| formula | space group | functional | result |
|---|---|---|---|
| LaY$_3$Rh$_4$ | Cm | MACE-MPA-0 (machine-learned potential) | ΔH$_f$ -0.78 eV/atom |
| Pt$_2$Cu | I4/mmm | DFT-r2SCAN | V/N 14.1 Å³ per atom |